Calculated properties

crystal & symmetry & method & result \\
\hline
Nb$_3$Cl$_7$ & Cmce & HSE06 hybrid DFT & calculated VBM–CBM gap 1.45 eV \\
Tl$_3$PuF$_7$ & Cm & r2SCAN shifted to the HSE06 gap & E$_{onset}$ (direct absorption, α = 1/μm) 3.19 eV; calculated blueshift of the absorption onset from the bandgap 0.06 eV; E$_{onset}$ (direct absorption, α = 10/μm) 5.92 eV; linear absorption coefficient (direct transitions, 589 nm) 0.00 per μm; ideal solar conversion efficiency of a 0.5 micron thick PV cell without phonon-assisted absorption 2.0 % \\
CsLaZnTe$_3$ & Cmcm & r2SCAN+rVV10 & average net Bader charge per Cs atom 0.79 e; average net Bader charge per La atom 1.75 e; average net Bader charge per Zn atom 0.52 e; average net Bader charge per Te atom -1.02 e \\
Rb2UO2F4 & C2/m & r2SCAN meta-GGA & zz component of the Rb electric-field-gradient tensor in its principal axis system -2.76 ×10²¹ V/m²; Rb-site field-gradient asymmetry parameter 0.49; abs(C$_Q$) for Rb 8.91 MHz; highest NQR transition frequency for Rb 4.63 MHz; zz component of the U electric-field-gradient tensor in its principal axis system 85.5 ×10²¹ V/m²; U-site field-gradient asymmetry parameter 0.60 \\
Rb$_2$FeSe$_2$ & Ibam & r2SCAN+rVV10 & magnetic moment 0.00 Bohr magnetons per atom \\
AcGeF$_7$ & P2$_1$/m & HSE06 hybrid DFT & calculated VBM–CBM gap 8.81 eV \\
BaAgF$_4$ & C2/c & r2SCAN meta-GGA & hole effective mass along the c axis 3.0 m0; m$_h$* (∥ b) 6.2 m0 \\
Ba$_6$RhAg & R$\bar{3}$ & r2SCAN meta-GGA & modulus of elasticity in shear 5.8 GPa; modulus of elasticity 15.0 GPa; Poisson's ratio ν 0.29; ρ$_{calc}$ 4.14 g cm⁻³; inverse volume compressibility 12.1 GPa; A$_U$ 1.5 \\